Simulation summary

| crystal | functional | remark | result |
|---|---|---|---|
| platinum (001) on an yttrium orthosilicate (−111) substrate | r2SCAN+rVV10 | this method failed a lab check: a work of adhesion's change between two substrates | interfacial cleavage energy 1.59 J m-2; work of adhesion (capped at twice the metal surface energy) 1.59 J m-2; Young–Dupré contact angle 111 deg |
| hexagonal magnesium telluride (11-20) deposited on monoclinic HgCdO2 (11-1) | r2SCAN+rVV10 | - | work of separation (WoS) 0.77 J m-2; shortest film–substrate distance 1.96 Å; interface dipole (ID) 1.06 eV |
| hexagonal aluminum nitride (0001)A deposited on hexagonal scandium oxysulfide (0001) | r2SCAN+rVV10 | - | work of separation (WoS) 3.55 J m-2; shortest film–substrate distance 1.78 Å; interface dipole (ID) -1.86 eV |
| largely disordered LaNb–zirconia interface, with 7 interfacial O atoms per nm² | r2SCAN meta-GGA | a learned potential made the glass | separated-electrode WF 2.850 eV |
| TiRh3/AlGaSb2 (110) interface | r2SCAN meta-GGA | - | interface energy 0.04 J m-2 |
| indium arsenide/InAs0.8125P0.1875 heterostructure, (001) orientation, at the in-plane lattice constant of InAs0.8125P0.1875 | HSE06 with spin–orbit coupling | - | conduction band offset ΔEc (positive if lower in the first layer) 0.086 eV; valence band offset ΔEv (positive if lower in the second layer) 0.093 eV; computed energy gap of the first layer 0.306 eV; computed energy gap of the second layer 0.484 eV |
| rhombohedral alumina (0001) deposited on cubic nickel (111) | r2SCAN+rVV10 | an idealized interface; this method failed its lab check | inverse areal capacitance of the interface with ions free to relax -3.1 m²/F; additional equivalent oxide thickness (EOT) including ionic relaxation -1.1 Å |
| orthorhombic antimony selenide (100) deposited on orthorhombic Ca3Ti2O7 (100) | r2SCAN+rVV10 | - | work of separation (WoS) 0.33 J m-2; shortest film–substrate distance 2.93 Å; interface dipole (ID) 0.40 eV |
| tetragonal magnesium fluoride (101) deposited on cubic iridium (111) | r2SCAN+rVV10 | this method missed its lab check | film's through-thickness static dielectric constant κ 4.80 |
| Zn(0001) on GaN(10−10) (wurtzite structure) | r2SCAN+rVV10 with HSE06 band edges | - | φBn 1.27 eV |
| I4/mcm TlInSe2(211) on P42/mnm GeO2(110) | r2SCAN+rVV10 with HSE06 band edges | - | valence band offset ΔEv (positive if lower in the substrate) 3.27 eV |
| zirconium dodecaboride/gallium arsenide (110) interface | r2SCAN meta-GGA | - | interface energy 1.58 J m-2 |